Simulation summary

Q: What does r2SCAN+rVV10 give for Hf substituting for V in VPt7Ge2 (space group I4/mmm) (1 in 5) (remark: doubtful: it includes the strain energy of another functional's geometry)?
A: The substitution energy is -2.63 eV.